Simulation summary

| Crystal | Symmetry | System | Theory | Remark | Result |
|---|---|---|---|---|---|
| Zr-O bond breaking by HF(aq) plus H3O⁺(aq) in ZrO2 modeled as a Zr(OH)F2-OZr(OH)3 cluster | - | reactants plus 3 explicit H2O, preformed etchant complex conc. 1 M, incoming group attaches to the metal first | r2SCAN-D4/SMD//B3LYP-D4 | this method missed its lab check; the change with temperature is unreliable; the metal has fewer neighbors than in many solids, so may react far more easily than its film; the metal may hold too few waters; ωB97M-V's barriers on metals are below measured ones; forms with a further bridge, which can be much lower, were left out | lg(k/s⁻¹) per bond from Eyring theory at 80 °C and c(preassociated etchant) = 1 mol/L 4.9 |
| reaction H2* + I* → HI* + H* on Sc/Si-terminated ScSi(010) (axes c < a < b) | - | - | rev-vdW-DF2 | - | dTS(H–H) of the breaking bond 2.71 Å; d(H–I) at the transition state for the incipient bond 1.69 Å; absolute value of the transition-state imaginary frequency, frozen slab 46 cm⁻¹; total net Bader charge of the adsorbed species in the TS geometry -0.79 e; ZPE correction to Ea,fwd -0.08 eV |
| C_O-H complex near the amorphous Al2O3/bixbyite In2O3(001) interface | - | in the amorphous Al2O3, 0.4 Å away from interface 1 | DFT-r2SCAN | one site in one model; includes a wider rearrangement of the stack; the defect moves or rebonds away from this site; not checked against measurements | H binding energy at fixed charge state q = +4 (free-atom reference, positive = bound) 1.85 eV |
| am-In2O3 | - | O atom (bonded to 4 In at 2.11 to 2.44 Å), quenched structure 5, no defects | LAK on r2SCAN geometries | such values missed their lab check; a learned potential made the glass | ¹⁷O quadrupolar coupling constant C_Q -2.82 MHz |
| bilayer of MoSSe (S-Mo-Se from the bottom) on MoSSe (Se-Mo-S from the bottom) sliding from AbA BcB to AbA CaC stacking | - | vertical pressure Pz = 8 GPa, site labels in bottom-up order, uppercase anions | r2SCAN+rVV10 | this method missed its lab check | shear domain wall thickness in the FK model 2.08 nm |
| a single Bi adatom at a close-packed step of Al(100) | - | - | transition-state theory on r2SCAN+rVV10 | this method missed its lab check on barriers | single-path hop rate of a step-attached adatom along the step foot at 25 °C 730000 s⁻¹; single-path hop rate of a step-attached adatom along the step foot at 100 °C 1.4e+07 s⁻¹; single-path hop rate of a step-attached adatom along the step foot at 250 °C 3.9e+08 s⁻¹; single-path hop rate of a step-attached adatom along the step foot at 400 °C 2.5e+09 s⁻¹ |
| Si | - | chromium–gallium defect pair (Cr_i–Ga_Si), charge 0, spin 5/2, about C3v symmetry, nucleus: Cr with 9 Si at 2.50 to 2.76 Å and 1 Ga at 2.51 Å, part of the defect and with the most spin | r2SCAN on HSE06 geometries | transition-metal guests' couplings missed their lab check; the orbital term is left out, and may be large; in a test radical the isotropic part was over 25% off the all-electron value | A_iso(⁵³Cr) 7.53 MHz; chromium-53 anisotropic hyperfine coupling T (A∥ = a_iso + 2T) -0.07 MHz |
| amorphous In-Ga-Zn oxide (In:Ga:Zn = 1:2:1) | - | O atom (of a hydroxyl; neighbours Ga at 1.87 Å (which has 4 O), Zn at 2.10 Å (5 O); H at 0.985 Å; 0.98 Å from the defect) at interstitial H (charge +1; as a hydroxyl; nearest metals Ga at 2.4 Å, Ga at 2.8 Å, Ga at 2.8 Å, Zn at 2.8 Å and Ga at 2.9 Å) | r2SCAN ΔSCF | a learned potential made the glass; includes a lasting rearrangement of the glass; without the cell's charged background, about 0.2 eV higher per unit of positive charge | ΔEB(O 1s) with respect to the pristine-film O average 1.18 eV |
| C vacancy near the SiO2/4H-SiC(11-20) interface | - | on the 4H-SiC side, 5.3 Å from interface 1, site with 4 Si nearest neighbors | DFT-HSE06 | one site in one model; this method missed its lab check | ε(+1/0) − E_VBM, a-SiO2 3.98 eV; Ec − E(+1/0), amorphous SiO2 3.49 eV; 0/-2 trap level above the valence band edge of 4H-SiC 2.80 eV; depth of the 0/-2 charge transition level below the conduction band edge of 4H-SiC 0.34 eV; ε(0/-2) − E_VBM, a-SiO2 5.19 eV; Ec − E(0/-2), amorphous SiO2 2.29 eV |
| zinc-blende ZnS | F-43m | interstitial Co, with the pure elements as reservoirs | r2SCAN with HSE06 band edges | a lower state may be missing; not checked against measurements | ΔHf (EF = E_VBM + Eg/2) 2.02 eV; most stable charge state with the Fermi level at midgap 1 e |
| Si3H8* + Cl* → SiH3SiH2SiH2* + HCl* on Si-terminated TaSi2(10-12) with a Cl precoverage of 7.9 per nm² | - | cell cross-section 1.53 nm^2 | r2SCAN+rVV10//rev-vdW-DF2 | the same calculation in rev-vdW-DF2 missed its lab check on clean surfaces' barriers; the layer has a lower arrangement that the search missed; the barrier may be too high, as the path starts above the reactants' lowest state; the surface itself rearranges; the layer rearranges into a higher form than its reference, and a lower one may exist; may include a further rebuilding of the surface; the clean surface was searched harder than the layer; it binds differently on the clean surface; the clean surface's value is doubtful | transition-state energy relative to that on the clean surface, both referenced to the gas phase 3.69 eV |
| dried a-SiO2 slab with a free OH coverage of 1.4 nm⁻² and strained Si exposed at the surface | - | C atom (bonded to 3 H and C; one of 4 alike) of intact adsorbed Hf(NEtMe)4, surface coverage 0.69 nm⁻² | r2SCAN ΔSCF on r2SCAN+rVV10 geometries | not checked against measurements; one small patch, and a learned potential made the glass; the surface is metastable, as it has a lower form; at best metastable, as a reacted form is lower | C 1s photoelectron peak shift on the binding-energy scale, taking C bonded to 3 H and one C in vapor-phase TEMAH as zero 0.08 eV |
| H-passivated Ge(111) surface with one H bonded to each top-layer Ge | - | band of the antisymmetric Si-C stretch of CH3 bonded to Si (mixed with the rock of CH3 bonded to Si; 2 modes per cell) at the reacting site after the step Ge-H* + SiMe3(NMe2) → Ge-SiMe3* + HNMe2, supercell cross-section 1.2 nm² | rev-vdW-DF2 | not checked against measurements; the product may have lower forms | IR intensity per cell with the field normal to the surface 0.0 km/mol |
| dissociation of adsorbed SiHCl3 into SiCl3* and H* on the Ni/Si-terminated (111) surface of NiSi at an EtCp precoverage of 1.9 nm⁻² | - | cell cross-section 1.54 nm^2 | r2SCAN+rVV10//rev-vdW-DF2 | the same calculation in rev-vdW-DF2 missed its lab check on clean surfaces' barriers; the saddle is mainly another motion than the bond's breaking | forward activation barrier from the adsorbed reactant 0.30 eV |
| Ru(hfac)2(CO)2 adsorbed on Ru(0001) precovered with 3.8 NH per nm² | - | 1.59 nm² cell, hfac: hexafluoroacetylacetonate | rev-vdW-DF2 | this method missed its lab check on clean surfaces | ΔE_ads (negative for stable adsorption) -2.84 eV; change in E_ads with respect to the pristine surface (positive = less strongly bound) 0.51 eV |
| gaseous Sb(NCO)3⁺ | - | doublet, cation of: tris(isocyanato)antimony | ωB97X-D3(BJ) | - | distance from the antimony centre to a ligand nitrogen atom 1.945 Å; min ∠N-Sb-N 101 °; largest nitrogen–antimony–nitrogen bond angle 102 ° |
| GeSe2 in non-crystalline form | - | one CH4 molecule, lowest-energy solute site in one amorphous cell, centred 3.43 Å from the nearest atom of the solute-free host, minimum solute–host separation r(H–Se) = 2.87 Å | rev-vdW-DF2 on r2SCAN+rVV10 geometries | not checked against measurements; a learned potential made the glass | solution energy E_sol (gas-phase reference, negative = bound) -0.20 eV |
| amorphous In-Ga-Zn-O (In:Ga:Zn = 2:1:2) | - | O atom (bonded to 1 In, 1 Ga and 1 Zn; 3.73 Å from the defect) at an O vacancy holding one H (charge +1; as H on metal; the missing O was bonded to 1 Ga and 3 Zn; nearest metals Zn at 2.0 Å, Zn at 2.2 Å, Ga at 2.3 Å, Zn at 2.7 Å and Zn at 3.3 Å) | HSE06 on r2SCAN geometries | such values missed their lab check; a learned potential made the glass | ¹⁷O quadrupolar coupling constant C_Q 5.69 MHz |
| Ba-alloyed rock-salt CaO containing 4 Ba in place of Ca per 16 formula units | - | stress-free P1 structure, one SQS configuration | r2SCAN+rVV10 | not checked against measurements | normalized projection of the VBM onto O atoms 0.84; normalized projection of the VBM onto Ba atoms 0.14; Ca-projected weight of the conduction band edge 0.67; Ba-projected weight of the conduction band edge 0.27; O-projected weight of the conduction band edge 0.06 |
| interstitial oxygen near the interface between amorphous Al2O3 and the underlying amorphous SiO2 | - | 3.4 Å inward from interface 1 in amorphous Al2O3, bonded to 1 O + 1 Si at q = +1 and to 2 Si at q = -2 | DFT-HSE06 | one site in one model; a metastable level; includes a wider rearrangement of the stack; the defect moves or rebonds away from this site; not converged with the cell's size; an unsure charge correction; its depth differs with its charge; this method missed its lab check | ε(-1/-2) − E_VBM, a-Al2O3 0.16 eV; Ec − E(-1/-2), amorphous Al2O3 5.28 eV; ε(-1/-2) − E_VBM, a-SiO2 0.68 eV; Ec − E(-1/-2), amorphous SiO2 6.79 eV |
| isolated Bi adatom at the A-type step (square microfacet) of Os(0001) | - | - | DFT-PBEsol | - | adsorption energy difference between the foot of the step and the terrace (step minus terrace, negative if the step is favored) -1.196 eV |
| complex of one oxygen vacancy and 2 hydrogen atoms near the interface of orthorhombic-phase Hf0.5Zr0.5O2(100) on amorphous SiO2 | - | offset 1.8 Å from interface no. 1 toward the interior of the orthorhombic Hf0.5Zr0.5O2 | DFT-HSE06 | one site in one model; this method missed its lab check | isotropic HFCC (91Zr) of the atom with the largest spin population, charge state -1 52.1 MHz |
| Ru(acac)2(CO)2 adsorbed on Al-terminated RuAl(100) precovered with 1.9 acac per nm² | - | 1.61 nm² cell, acac: acetylacetonate | rev-vdW-DF2 | an adsorbed state may be short-lived | shortest C-Al distance (adsorbate C, surface Al) 2.54 Å; length of the longest Ru-C bond within the adsorbed species 2.33 Å |
| perovskite SrHfO3 with 2 Nd for Sr and 1 Sr vacancy in 8 formula units | - | lowest arrangement found, stress-free, space group Pm, pseudocubic axes a ≤ b ≤ c | DFT (LDA) | the same calculation in r2SCAN+rVV10 missed its lab check | frequency of the soft mode polarized along a 91 cm⁻¹; soft TO mode frequency for E ∥ b 187 cm⁻¹; ω_soft (E ∥ c) 261 cm⁻¹; soft-mode fraction of the ionic dielectric constant along a 0.15; Δε_soft/ε_ion along b 0.15; fraction of the c-axis ionic permittivity due to the soft mode 0.22 |